tetragonal Ba$_3$SiO$_5$ in I4/mcm, Ba-site Lu (LuBa) (8-fold site), 1 out of 12 by DFT-r2SCAN -> lattice constant a 7.232 Å, lattice constant c 11.46 Å, change in volume per atom -0.182 %
cubic V$_2$MoMn in F$\bar{4}$3m, (110) face, film 8.3 angstroms in thickness by WC -> density of states within about 0.2 eV of the Fermi level 1.085 states/eV per atom
SnGe2Si3N8 in R-3m, neutral Ge-on-Si antisite, 28-atom cell by DFT-HSE06 -> calculated widest gap near the Fermi level 3.378 eV, calculated gap between filled and empty levels 3.378 eV
trigonal In$_3$Cu$_2$Co$_2$Sb$_3$ in P3m1, Co-site Ga (GaCo) (next to 1 Cu, 1 In and 6 Sb), 1 out of 6 by DFT-PBEsol (remark: doubtful) -> substitution energy 0.45 eV
RuAlGa in Fdd2 by SCAN (remark: doubtful: it includes the strain energy of another functional's geometry) -> energy of mixing from RuAl2 and RuGa2 in the Fddd structure -25.11 meV/atom
rhombohedral InAl$_4$As$_4$Sb in R3m, (11$\bar{2}$0) face, film 8.3 angstroms in thickness by DFT-PBEsol -> surface energy 0.65 J/m²
TaW2 in P63/mmc by EAM (force field) -> volume 17.8 Å³ per atom
Pb2CdSeTe2 in Imm2, (010) surface, 6.2 Å film by DFT-HSE06 -> electron affinity 3.63 eV
HfTiTa2Si2 in Fmm2 by PET-OMAD-S (machine-learned potential) -> volume 16.9 Å³ per atom
trigonal ordered Sr$_{0.25}$Ca$_{0.75}$Cu in P3m1, (11$\bar{2}$0) face, film 6.2 angstroms in thickness by DFT-PBEsol -> calculated band gap 0.00 eV
orthorhombic Ti$_3$Ta in Imm2, (100) face, film 8.4 angstroms in thickness by PET-OMAD-S (machine-learned potential) -> surface energy 2.09 J/m²
hexagonal Ti$_4$GaAlN$_2$ in P$\bar{6}$m2, (11$\bar{2}$0) face, film 7.4 angstroms in thickness by r2SCAN+D3(BJ)-ATM+SOC -> density of states within about 0.2 eV of the Fermi level 0.574 states/eV per atom